Calculated properties

Calculations on a 2D form of ordered Hf₀.₅Zr₀.₅S₂ (+2.4% uniaxial strain along the shortest lattice vector) with LDA yield a me* of 0.40 m_e.

Calculations on Cd₁₃Fe in C2/m, monoclinic (-3% uniaxial strain parallel to [010]) with PET-OMat-S (machine-learned potential) yield a V/N of 21.7 Å3/atom.